Computed values

## TiO2-II (#60), (010) surface, slab thickness = 8.4 Å
SCAN results
valence band maximum below the vacuum level: 7.49 eV
measured: TiO2 (anatase, I41/amd): ionisation energy = 7.3 eV (valence band maximum relative to vacuum)

## trigonal Sn2PbS3 (#164), (10-10) surface, slab thickness = 10.8 Å
DFT (PBEsol) results
valence band maximum below the vacuum level: 4.62 eV